cubic Na2S(111) on rhombohedral Al4C3(0001)
functional: r2SCAN+rVV10 with HSE06 band edges
valence-band edge of the film above that of the substrate: -0.610 eV
conduction-band edge of the film above that of the substrate: 0.833 eV

orthorhombic AlGaN2(100) [wurtzite (11-20)] on tetragonal AlGaAs2(112) [zincblende (110)]
functional: r2SCAN+rVV10 with HSE06 band edges
valence-band edge of the film above that of the substrate: -1.82 eV
conduction-band edge of the film above that of the substrate: 0.814 eV

cubic GaSb(110) on orthorhombic La2TiO5(001)
functional: r2SCAN+rVV10 with HSE06 band edges
valence-band edge of the film above that of the substrate: 2.92 eV
conduction-band edge of the film above that of the substrate: -1.56 eV

trigonal MgBr2(0001) on orthorhombic InGaN2(010) [wurtzite (10-10)]
functional: r2SCAN+rVV10 with HSE06 band edges
valence-band edge of the film above that of the substrate: -2.44 eV
conduction-band edge of the film above that of the substrate: 1.43 eV

F-43m ZnS(110) on I-42m Ag2ZnSnS4(001), fit 2
functional: r2SCAN+rVV10 with HSE06 band edges
valence-band edge of the film above that of the substrate: -1.22 eV
conduction-band edge of the film above that of the substrate: 0.862 eV

Fm-3m AgBr(100) on Fm-3m PbS(100), fit 2
functional: r2SCAN+rVV10 with HSE06 band edges
valence-band edge of the film above that of the substrate: -0.745 eV
conduction-band edge of the film above that of the substrate: 0.755 eV

rhombohedral Al2O3(0001) on cubic ThO2(111)
functional: r2SCAN+rVV10 with HSE06 band edges
valence-band edge of the film above that of the substrate: 0.731 eV
conduction-band edge of the film above that of the substrate: 2.90 eV

NaCl-type LiH(100) on TiO2(100) [P4_2/mnm]
functional: r2SCAN+rVV10 with HSE06 band edges
valence-band edge of the film above that of the substrate: 1.46 eV
conduction-band edge of the film above that of the substrate: 2.05 eV